Crystal  Symmetry  System  Theory  Remark  Result
AlGaIn2P4  R3m  ε_biax = +0.8% in the (0001) plane  LAK  -  electron effective mass 0.18 m_e
LaRhNiSnSb  P4/nmm  -1% biaxial strain in the (100) plane  PBEsol  -  density of states within about 0.2 eV of the Fermi level 0.622 states/eV per atom; energy relative to the unstrained cell 2.697 meV/atom; mean in-plane stress, positive in tension -2.151 GPa
MnNaAs  P4/nmm  -  LDA  not the ground state  magnetic moment 0.56 μB/atom
Ru3Ir2Co2  R-3m  -  r2SCAN  -  formation energy 0.13 eV/atom